compound; symmetry; method; remark; CdZn₄S₂Te₃–CdMg₄S₂Te₃ mixing energy (Cm endmembers as reference) [meV per atom]
CdMgZn₃S₂Te₃; Cm; hybrid DFT (HSE06); doubtful: it includes the strain energy of another functional's geometry; -25.87